First-principles data

We ran LDA on the (010) surface of Cu2ClBr (space group Pmc21) (19.8 Å film) and found that its electron affinity is 4.48 eV.